Simulation summary

r²SCAN run on Si (Fd-3m), ordered alloy with Pb on 1 of 16 Si sites, neutral Si15Pb cell of symmetry F-43m, in tension along [111], other stresses relaxed finished: bond length d of the most stretched Si–Si pair at a tensile strain of 12.5% = 2.700 Å, bond length d of the most stretched Si–Si pair at a tensile strain of 15% = 2.793 Å, bond length d of the most stretched Si–Si pair at a tensile strain of 16.5% = 2.882 Å, bond length d of the most stretched Si–Si pair at a tensile strain of 17.5% = 2.939 Å, bond length d of the most stretched Si–Si pair at a tensile strain of 18.8% = 3.021 Å, bond length d of the most stretched Si–Si pair at a tensile strain of 20% = 3.111 Å